DFT results

| Formula | Symmetry | Functional | Modulus of rigidity [GPa] | Elastic modulus [GPa] | experimental value |
|---|---|---|---|---|---|
| MgCd(BF4)F3 | P-3 | r2SCAN+rVV10 | 18 | 46.7 | - |
| CuNi2Zr | Cmcm | r²SCAN | 57.7 | 156 | - |
| Pt2ZrF8 | I422 | r²SCAN | 38 | 95 | - |
| mercurous oxide | C2/c | r2SCAN+rVV10 | 10 | 27 | - |
| Bi2O2Se | I4/mmm | r2SCAN+rVV10 | 33 | 89 | Young's modulus = 59.9 GPa |
| Au2AgI3 | Cmc2_1 | r2SCAN+rVV10 | 4 | 12 | - |
| LaPdAuSn2 | P4/nmm | r²SCAN | 24 | 68 | - |
| TaIr6Zn | Fm-3m | GGA-PBE | 147.6 | 379 | - |
| ReDyB2 | Pnma | GGA-PBE | 136 | 335 | - |
| PtNiCl6 | R-3 | r2SCAN+U | 26.8 | 67 | - |
| MgCaGe | Pnma | r²SCAN | 43 | 101 | - |
| Al4CoY2Si2 | I4/mmm | r²SCAN | 76 | 183 | - |
| PdAg2O2 | Immm | r²SCAN | 20 | 57 | - |
| KTaP2O8 | C2/m | r²SCAN | 21 | 52 | - |
| AlBeON | P-3m1 | r²SCAN | 190 | 452 | - |
| AlHf3C2 MAX phase | P6_3/mmc | r²SCAN | 131 | 311 | - |
| CoMnO4H | P2_1/m | r²SCAN | 147 | 359 | - |
| PdBaSi2O6 | I4/mmm | r2SCAN+rVV10 | 28.9 | 78.2 | - |
| Be2AcEuSi2 | P6_3/mmc | r²SCAN | 62.3 | 144 | - |
| LuCuSn | P63mc | r²SCAN | 61 | 149 | - |
| Pt4Lu3 | R-3 | GGA-PBE | 32.3 | 89 | - |
| LiTi3N | Pm-3m | GGA-PBE | 81 | 202 | - |
| Ir2SbAsTe2 | P2_1 | r²SCAN | 93 | 229 | - |
| InTi2N | P6_3/mmc | r²SCAN | 94.8 | 235 | - |